When n-type carriers in Sn2SrO3 (Pcca) is calculated with HSE06 + SOC, the Seebeck coefficient at 900 K (doping 1e+18 per cm³) is -696 μV/K, the Seebeck coefficient at 900 K (doping 1e+19 per cm³) is -497 μV/K, the Seebeck coefficient at 900 K (doping 1e+20 per cm³) is -300 μV/K and the Seebeck coefficient at 900 K (doping 1e+21 per cm³) is -112 μV/K.

When Al2EuS4 (Cccm) (300 K) is calculated with r2SCAN meta-GGA, the frequency below which heat is carried in 100 nm grains (50%) is 131 cm-1 and the frequency below which heat is carried in 100 nm grains (90%) is 280 cm-1.

When V3SrO7 (Pnma) is calculated with r2SCAN+U, the thermal pressure at 300 K (a) is 0.63 MPa/K, the thermal pressure at 300 K (b) is 1.4 MPa/K and the thermal pressure at 300 K (c) is 0.49 MPa/K.

When ordered BaSe0.5S0.5 (R-3m) is calculated with r2SCAN+rVV10, the rms displacement along one axis at 298 K (Ba) is 0.101 Å, the rms displacement along one axis at 298 K (Se) is 0.105 Å and the rms displacement along one axis at 298 K (S) is 0.107 Å.